Calculated properties

* gaseous SiCl(SH), name: chloro(sulfanyl)silicon: binary-encounter-Bethe (BEB) theory on Hartree-Fock orbitals with an ωB97M-V threshold (remark: not checked against measurements) peak electron-impact total ionization cross section (TICS) 10.4 Å², electron ionization (EI) cross-section peak energy 62 eV
* gaseous InH(OMe)2, name: hydridodimethoxoindium: binary-encounter-Bethe (BEB) theory on Hartree-Fock orbitals with an ωB97M-V threshold (remark: not checked against measurements) peak electron-impact total ionization cross section (TICS) 13.3 Å², electron ionization (EI) cross-section peak energy 84 eV
* gaseous Ru(allyl)(CO)2, name: (allyl)dicarbonylruthenium: binary-encounter-Bethe (BEB) theory on Hartree-Fock orbitals with an ωB97M-V threshold (remark: not checked against measurements; Hartree-Fock's electronic state may differ from DFT's) peak electron-impact total ionization cross section (TICS) 17.6 Å², electron ionization (EI) cross-section peak energy 82 eV
* gaseous GeCl3(StBu), name: (tert-butanethiolato)trichlorogermane: binary-encounter-Bethe (BEB) theory on Hartree-Fock orbitals with an ωB97M-V threshold (remark: not checked against measurements) peak electron-impact total ionization cross section (TICS) 25.0 Å², electron ionization (EI) cross-section peak energy 72 eV
* gaseous SiEt4, name: tetraethylsilane: binary-encounter-Bethe (BEB) theory on Hartree-Fock orbitals with an ωB97M-V threshold (remark: not checked against measurements) peak electron-impact total ionization cross section (TICS) 25.9 Å², electron ionization (EI) cross-section peak energy 72 eV
* gaseous HfCl4(OH2), name: aquatetrachlorohafnium: binary-encounter-Bethe (BEB) theory on Hartree-Fock orbitals with an ωB97M-V threshold (remark: not checked against measurements; Hartree-Fock's electronic state may differ from DFT's) peak electron-impact total ionization cross section (TICS) 17.8 Å², electron ionization (EI) cross-section peak energy 74 eV
* gaseous SH(NEt2), name: (diethylamido)hydridosulfur: binary-encounter-Bethe (BEB) theory on Hartree-Fock orbitals with an ωB97M-V threshold (remark: not checked against measurements) peak electron-impact total ionization cross section (TICS) 16.7 Å², electron ionization (EI) cross-section peak energy 73 eV
* gaseous CoCl3, name: cobalt trichloride: binary-encounter-Bethe (BEB) theory on Hartree-Fock orbitals with an ωB97M-V threshold (remark: not checked against measurements; Hartree-Fock's electronic state may differ from DFT's) peak electron-impact total ionization cross section (TICS) 11.2 Å², electron ionization (EI) cross-section peak energy 75 eV
* gaseous ZrClBr, name: bromochlorozirconium: binary-encounter-Bethe (BEB) theory on Hartree-Fock orbitals with an ωB97M-V threshold (remark: not checked against measurements; its ionization threshold is unsure; Hartree-Fock's electronic state may differ from DFT's) peak electron-impact total ionization cross section (TICS) 12.0 Å², electron ionization (EI) cross-section peak energy 62 eV
* gaseous Mo(CO)(CNMe), name: carbonyl(methyl isocyanide)molybdenum: binary-encounter-Bethe (BEB) theory on Hartree-Fock orbitals with an ωB97M-V threshold (remark: not checked against measurements; Hartree-Fock's electronic state may differ from DFT's; a ground state's spin is unsure) peak electron-impact total ionization cross section (TICS) 15.6 Å², electron ionization (EI) cross-section peak energy 74 eV
* gaseous InFCl2, name: dichlorofluoroindium: binary-encounter-Bethe (BEB) theory on Hartree-Fock orbitals with an ωB97M-V threshold (remark: not checked against measurements) peak electron-impact total ionization cross section (TICS) 9.99 Å², electron ionization (EI) cross-section peak energy 84 eV
* gaseous SbHCl2, name: dichlorohydridoantimony: binary-encounter-Bethe (BEB) theory on Hartree-Fock orbitals with an ωB97M-V threshold (remark: not checked against measurements) peak electron-impact total ionization cross section (TICS) 10.8 Å², electron ionization (EI) cross-section peak energy 64 eV
* gaseous LuF3, name: lutetium trifluoride: binary-encounter-Bethe (BEB) theory on Hartree-Fock orbitals with an ωB97M-V threshold (remark: not checked against measurements; its ionization threshold is unsure; Hartree-Fock's electronic state may differ from DFT's) peak electron-impact total ionization cross section (TICS) 6.62 Å², electron ionization (EI) cross-section peak energy 126 eV
* gaseous CrOCl3, name: trichlorooxochromium: binary-encounter-Bethe (BEB) theory on Hartree-Fock orbitals with an ωB97M-V threshold (remark: not checked against measurements; its ionization threshold is unsure; Hartree-Fock's electronic state may differ from DFT's) peak electron-impact total ionization cross section (TICS) 12.4 Å², electron ionization (EI) cross-section peak energy 79 eV
* gaseous BMe2(OSiH3), name: dimethyl(siloxy)borane: binary-encounter-Bethe (BEB) theory on Hartree-Fock orbitals with an ωB97M-V threshold (remark: not checked against measurements) peak electron-impact total ionization cross section (TICS) 12.7 Å², electron ionization (EI) cross-section peak energy 76 eV
* gaseous BBr3(NCMe), name: (acetonitrile)tribromoboron: binary-encounter-Bethe (BEB) theory on Hartree-Fock orbitals with an ωB97M-V threshold (remark: not checked against measurements) peak electron-impact total ionization cross section (TICS) 20.0 Å², electron ionization (EI) cross-section peak energy 65 eV
* gaseous MoO2Cl2, name: dichlorodioxomolybdenum: binary-encounter-Bethe (BEB) theory on Hartree-Fock orbitals with an ωB97M-V threshold (remark: not checked against measurements; Hartree-Fock's electronic state may differ from DFT's) peak electron-impact total ionization cross section (TICS) 11.3 Å², electron ionization (EI) cross-section peak energy 86 eV
* gaseous MgI, name: magnesium monoiodide: binary-encounter-Bethe (BEB) theory on Hartree-Fock orbitals with an ωB97M-V threshold (remark: not checked against measurements) peak electron-impact total ionization cross section (TICS) 9.50 Å², electron ionization (EI) cross-section peak energy 44 eV
* gaseous AsH2(OtBu), name: (tert-butoxy)arsine: binary-encounter-Bethe (BEB) theory on Hartree-Fock orbitals with an ωB97M-V threshold (remark: not checked against measurements) peak electron-impact total ionization cross section (TICS) 16.1 Å², electron ionization (EI) cross-section peak energy 75 eV
* gaseous HfF3(OH), name: trifluoro(hydroxo)hafnium: binary-encounter-Bethe (BEB) theory on Hartree-Fock orbitals with an ωB97M-V threshold (remark: not checked against measurements; Hartree-Fock's electronic state may differ from DFT's) peak electron-impact total ionization cross section (TICS) 7.84 Å², electron ionization (EI) cross-section peak energy 114 eV
* gaseous SbCl3(PH3), name: trichloro(phosphine)antimony: binary-encounter-Bethe (BEB) theory on Hartree-Fock orbitals with an ωB97M-V threshold (remark: not checked against measurements) peak electron-impact total ionization cross section (TICS) 17.9 Å², electron ionization (EI) cross-section peak energy 66 eV
* gaseous LaMe2(OH), name: hydroxodimethyllanthanum: binary-encounter-Bethe (BEB) theory on Hartree-Fock orbitals with an ωB97M-V threshold (remark: not checked against measurements; Hartree-Fock's electronic state may differ from DFT's) peak electron-impact total ionization cross section (TICS) 14.4 Å², electron ionization (EI) cross-section peak energy 70 eV
* gaseous GaMe2Et, name: ethyldimethylgallium: binary-encounter-Bethe (BEB) theory on Hartree-Fock orbitals with an ωB97M-V threshold (remark: not checked against measurements) peak electron-impact total ionization cross section (TICS) 14.8 Å², electron ionization (EI) cross-section peak energy 74 eV
* gaseous AsI3, name: arsenic triiodide: binary-encounter-Bethe (BEB) theory on Hartree-Fock orbitals with an ωB97M-V threshold (remark: not checked against measurements) peak electron-impact total ionization cross section (TICS) 19.2 Å², electron ionization (EI) cross-section peak energy 54 eV